According to r2SCAN on HSE06 geometries, Na(Mg)-H(i) in B1 MgO (charge -1, spin 1/2, about C3v symmetry, nucleus: Mg with 6 O at 1.98 to 2.12 Å, 3.53 Å from the atom with the most spin, mean of 3 alike) (remark: this charge is never the stable one; the isotropic part lacks core polarization) has an isotropic ²⁵Mg hyperfine coupling a of -1.04 MHz and an axial ²⁵Mg hyperfine coupling b (A∥ = a + 2b) of -0.19 MHz.